DFT results

Compound	System	Theory	Se 4p AO contribution to the excess-electron MO (fragmented anion) [%]	Square root of the mean-square radius of the fragmented anion's excess-electron orbital [angstrom]
gaseous SeH(NHtBu)	name: (tert-butylamido)hydridoselenium	ωB97M-V//ωB97X-D3(BJ)	96	1.6